Simulation summary

Crystal; Symmetry; System; Method; Result
MnGaIn; Amm2; -; r2SCAN; magnetic moment 1.06 Bohr magnetons per atom
Ga1 Sb1; -; film, in (100) orientation,, approximately 14 Å thick; rSCAN; vacuum work function 4.43 eV